First-principles data

LAK predicts that La2NiCu in No. 38 (remark: doubtful: it includes the strain energy of another functional's geometry) has a total-energy difference E − E_P21/m of 6.21 meV/atom.
EAM (force field) gives AuAg in R-3m a total-energy difference E − E_P21/m of -11.90 meV/atom.
RPA@r2SCAN predicts that AlSBr in No. 12 has a total-energy difference E − E_P21/m of -6.44 meV/atom.
PET-OMat-S (machine-learned potential) predicts that AuSn2Bi in No. 166 has a total-energy difference E − E_P21/m of 82.13 meV/atom.